Calculated properties

r2SCAN gives In-site Y (Y_In) in bixbyite In2O3 (#206) (C2-symmetric In site, charge +2) an on-site force constant of Y (softest direction) of 15.7 eV/Å², an on-site force constant of Y (intermediate direction) of 20.3 eV/Å² and an on-site force constant of Y (stiffest direction) of 24.4 eV/Å².